First-principles data

With r2SCAN+rVV10, we obtain for trimethylaluminium adsorbed on a full inhibitor layer of bis(dimethylamino)dimethylsilane (bound by SiMe2(NMe2)2 → SiC4H12N* + C2H6N*; 1.3 per nm²) on bare tungsten(110) (1.48 nm² supercell) a smallest separation between an Al atom of the molecule and an C atom of an inhibitor of 2.62 Å, a height of the precursor Al atom above the topmost heavy atom of the undisturbed layer of 2.1 Å and a net QTAIM (Bader) charge of the adsorbed species of -0.02 e.